DFT results

Q: What does DFT-LDA give for tetragonal Au3CdZr2 [P4/mmm]?
A: The mean density of states in a window of roughly ±0.2 eV centred on EF is 0.708 states/eV per atom.

Q: What does r²SCAN50 give for rhombohedral cadmium hafnate [R-3]?
A: The theoretical min. direct gap is 8.098 eV.

Task: estimate the r2SCAN meta-GGA result for tetragonal AuHfSc2 [P4/mmm].
Answer: cell volume per atom 21.3 Å^3/atom

Q: What does DD-r²SCANH give for 2H-tungsten disulfide ((0001) in-plane biaxial strain of -2%)?
A: The theoretical Eg is 1.58 eV.
Experimentally, unstrained WS2 (P63/mmc) has a band gap of 1.35 eV (indirect).

Q: What does PET-MAD-S 1.6 (machine-learned potential) give for Ge3Sn [P-6m2] (remark: metallic, and in good metals electrons carry most of the heat; the lattice part leaves out scattering by electrons, so may be too high)?
A: The isotropic average of the lattice thermal conductivity tensor at 300 K is 16.82 W/(m·K), the phonon thermal conductivity perpendicular to the c-axis at 300 K is 19.41 W/(m·K), the κL,c(300 K) is 11.66 W/(m·K) and the average κL at 300 K (isotopically pure) is 18.14 W/(m·K).

Q: What does PET-OMAD-S (machine-learned potential) give for tetragonal InMg2SnSr [I4mm]?
A: The cell volume per atom is 27.2 Å^3/atom.

Q: What does DFT-LDA give for Sc4Ir2Pt [R-3m]?
A: The mean density of states in a window of roughly ±0.2 eV centred on EF is 0.516 states/eV per atom.

Q: What does DFT (PBEsol) give for cubic AuCu4Zr [F-43m] ((111) in-plane biaxial strain of -0.8%)?
A: The mean density of states in a window of roughly ±0.2 eV centred on EF is 0.558 states/eV per atom, the strain energy per atom is 1.741 meV/atom and the avg. in-plane stress (+ = tension) is -2.575 GPa.

Q: What does r2SCAN meta-GGA give for rhombohedral AuClCs2 [R3m]?
A: The lowest ω_opt(Γ) (< 0 if imaginary) is 43.22 1/cm.

Q: What does HSE06 hybrid DFT give for tetragonal Al2Ru3W [P4/mmm]?
A: The B0 is 249 GPa.

Task: estimate the HISS result for monoclinic AlAs2Ga2InN2 [Pm] (P = 2 GPa).
Answer: mean density of states in a window of roughly ±0.2 eV centred on EF 0.058 states/eV per atom

Q: What does r2SCAN meta-GGA give for rhombohedral Ag3Na3Sb2 [R-3m] (+2% [0001] uniaxial strain, lateral dimensions fixed)?
A: The strain energy per atom is 1.426 meV/atom and the uniaxial normal stress (compression negative) is 0.860 GPa.